DFT results

ordered GaSe0.5S0.5 (space group Pnma, orthorhombic) by r2SCAN+D4 => density 4.47 g/cm³, energy above competing phases 6 meV/atom
SnNa2Se3 (space group P2_1/c, monoclinic) by r2SCAN+rVV10 => computed band gap 1.8 eV
SmKGeSe4 (space group P2_1, monoclinic), (100) facet, against: water by r2SCAN+rVV10 (remark: 4f levels left out) => semilocal ionisation energy 6.05 eV, semilocal electron affinity 4.02 eV
cadmium metagermanate (CdGeO3) (space group C2/c, monoclinic), (010) facet by r2SCAN => ionization potential 7.1 eV
Mg7La4Ge6 (space group C2/m, monoclinic) by PBEsol => magnetic moment 0.0 μB/atom
AlCo4Fe (space group C2/m, monoclinic) by r2SCAN => shear modulus 102 GPa, Young's modulus 258 GPa
Bi6PbTe10 (space group R-3m, rhombohedral) by r2SCAN+rVV10 => energy of a vacancy of Te in a face 1.68 eV
Ga3Co4Mn (space group Fmm2, orthorhombic), (001) facet, slab: large by RPBE => adsorption energy of C by RPBE 1.689 eV, adsorption energy of CH3 by RPBE 0.67 eV, adsorption energy of C less that of CH3 by RPBE 1.02 eV